Calculated properties

formula & symmetry & system & functional & surface energy [J/m²] \\
\hline
La2Ni3Si2 & C2/m & (100) surface, 9.5 Å film & DFT (PBEsol) & 1.35 \\
Ca2MgCu4 & I4/mcm & (101) face, 9.0 Å thick film & DFT (r2SCAN) & 0.93 \\
V4N3 & I4/mmm & (100) face, 10.1 Å thick film & DFT (PBEsol) & 1.51 \\
Rh3Ni & Pm-3m & (111) surface, 8.6 Å film & DFT (PBEsol) & 2.29 \\